crystal & system & method & remark & Si 2p BE shift (reference: mean Si⁰ peak position inside the Si layer) [eV] \\
\hline
Si(001)–SiO2 interface & Si atom (bonded to 4 O at 1.61 to 1.64 Å; 2.0 Å into the amorphous SiO2 from the interface) in a stack & r2SCAN ΔSCF on HSE06 geometries & atoms' shifts narrowly missed their lab check; one small model of the interface; the frozen core made Si's shifts 12% too large in test molecules; includes this model's interface dipole & 4.35 \\